Crystal  Space group  Case  Method  Remark  ΔHf [eV per atom]
Au8In2SnPbSb4  Cmmm  -  SevenNet-l3i5 (machine-learned potential)  -  -0.10
InSiS₃  P3̄1m, #162  -  MACE-MPA-0+D3(BJ) (machine-learned potential)  -  -0.67
NiCo₂CuAl₄  R3̄m, #166  -  DFT-r2SCAN  -  -0.48
HfRuGe  P6̄2m, #189  -  DFT-r2SCAN  -  -0.80
Y₂Pt₄MgGa  P3̄m1, #164  -  DFT (LDA)  doubtful: it includes the strain energy of another functional's geometry  -1.03
NbRu₂Ni  P4/mmm, #123  -  SCAN  doubtful: it includes the strain energy of another functional's geometry  -0.19
Y₂PdZnO₆  R3̄, #148  -  WC  -  -2.20
KF₅  I4₁/amd, #141  -  DFT-r2SCAN  -  -0.99
LaAuO₃  Pm3̄m, #221  -  vdW-DF-cx  -  -1.57
UCu2Ge2  I4/mmm  -  DFT (LDA)  doubtful: it includes the strain energy of another functional's geometry  -0.12
Cs₂Cd₂AsBi  P4mm, #99  -  TM  -  -0.37
V3Mn3Ge2  Pmm2  -  MACE-MPA-0 (machine-learned potential)  -  -0.26
CuPdAu7  P-31c  -  DFT (LDA)  doubtful: it includes the strain energy of another functional's geometry  0.01
LiIn₃Sb₂Te₂  P4̄m2, #115  -  SCAN+rVV10  -  -0.41
FeCoNi₅  Imm2, #44  -  SevenNet-0 (machine-learned potential)  -  0.01
AlCoNi2C  P4/mmm  -  DFT-r2SCAN  -  -0.18
HgMoF6  P63/mmc  -  TM  doubtful: it includes the strain energy of another functional's geometry  -2.10
HfNb₂Cu  P4/mmm, #123  -  DFT-PBEsol  -  0.11
Sc2ZrCo3  P4/mmm  -  N12  doubtful: it includes the strain energy of another functional's geometry  -0.37
Y₈Ni  P6̄2m, #189  -  SevenNet-l3i5 (machine-learned potential)  -  -0.06
AlCu₁₁  C2/m, #12  -  DFT-r2SCAN  -  -0.06
AgY₃As₂Te₂  P4̄m2, #115  -  DFT (LDA)  doubtful: it includes the strain energy of another functional's geometry  -0.84
ZrCuAl  P6̄2m, #189  -  DFT-PBEsol  -  -0.45
MnBSn  P2₁/m, #11  -  r2SCAN+rVV10  doubtful: it includes the strain energy of another functional's geometry  0.38
TaW2Mo5  P42/mmc  -  DFT (LDA)  doubtful: it includes the strain energy of another functional's geometry  -0.07
InScPt₂Ga₂  P3̄m1, #164  -  DFT-r2SCAN  -  -0.80
Ta₃Ru₃Ga₂  R3m, #160  -  r2SCAN+SOC  -  -0.36
CsBiSSe  R3m, #160  -  PET-OMat-S (machine-learned potential)  -  -0.77
CoSCl  C2/m, #12  -  DFT-HSE06  doubtful: it includes the strain energy of another functional's geometry  -0.68
SrCd2YTe4  Imma  Imma order with 46% unlike pairs  DFT-PBEsol  -  -0.86
MgMn₂NbO₆  P1, #1  -  DFT-PBEsol  -  -2.20
MgYRh₂Ge₂  P3̄m1, #164  -  r2SCAN+SOC  -  -0.83